Computed values

formula; symmetry; case; method; remark; surface energy [J/m2]
La3PAs2; Immm; (001) surface, 12.9 Å film; BEEF-vdW; -; 1.11
trigonal Na2K3RbAs2; P3m1; (11-20) slab, 5.3 Å thin film; DFT (r2SCAN); -; 0.25
NbRu3Co2Al4; P4mm; (110) surface, 8.5 Å film; BEEF-vdW; doubtful: it includes the strain energy of another functional's geometry; 2.14
rhombohedral Cu6ZrHf; R-3; (11-20) slab, 3.7 Å thin film; DFT (PBEsol); -; 2.08
orthorhombic GaAuNi2; Pmma; (1 0 0) slab, 8.9 Å thin film; DFT (r2SCAN); -; 1.67
orthorhombic InPd2; Pnma; (0 0 1) slab, 4.1 Å thin film; r2SCAN+rVV10; doubtful: it includes the strain energy of another functional's geometry; 1.62
hexagonal GaSrSi; P-6m2; (11-20) slab, 16.6 Å thin film; r2SCAN+rVV10; -; 0.98
InCrO2; R-3m; (11-20) surface, 4.5 Å film; hybrid DFT (HSE06); doubtful: it includes the strain energy of another functional's geometry; 1.71
monoclinic HgCuO2; C2/m; (0 1 0) slab, 7.5 Å thin film; DFT (PBEsol); -; 1.26
tetragonal SnRuCa; P4/nmm; (1 0 0) slab, 11.3 Å thin film; r2SCAN+rVV10; doubtful: it includes the strain energy of another functional's geometry; 1.38
rhombohedral SnPb4S4Te; R3m; (11-20) slab, 4.2 Å thin film; DFT-LDA; doubtful: it includes the strain energy of another functional's geometry; 0.38
monoclinic Al5P2As3; C2; (1 0 0) slab, 13.3 Å thin film; r2SCAN+D4; -; 1.80
orthorhombic AlTa3; Cmcm; (0 0 1) slab, 7.0 Å thin film; SevenNet-l3i5 (machine-learned potential); -; 1.74
monoclinic RuTiZr2N4; P21/m; (0 1 0) slab, 6.4 Å thin film; DFT (PBEsol); -; 2.54
hexagonal AlNiHf; P-62m; (10-10) slab, 11.8 Å thin film; DFT (PBEsol); -; 2.43
hexagonal NiCo5; P-62m; (10-10) slab, 11.1 Å thin film; MEAM (force field); -; 2.04